Simulation summary

Formula, Space group, Theory, Total magnetic moment per atom [μB/atom]
ordered Ba₀.₂₅Sr₀.₂₅Ca₀.₅F₂, I4/mmm, DFT-r2SCAN, 0.00